Calculated properties

## vapor-phase SiH2 insertion into a bond of ScCl3 producing Sc(SiH2Cl)Cl2
ωB97X-D3(BJ) results
remark: the bond is only partly broken in the product
Hirshfeld charge on the Sc in the product: 0.49 e
Hirshfeld charge on the Si in the product: 0.17 e

## the gas-phase insertion ScBr3 + SiH2 → Sc(SiH2Br)Br2
ωB97X-D3(BJ) results
remark: the bond is only partly broken in the product
Hirshfeld charge on the Sc in the product: 0.40 e
Hirshfeld charge on the Si in the product: 0.16 e